DFT results

* AgZnAuSiTe4 (I-4), temperature: 300: Boltzmann equation in PET-MAD, on a structure that the potential relaxed and DFT didn't mean width of the phonons, as a share of their frequency, at 300 K by the Boltzmann equation in a learned potential 12.49 %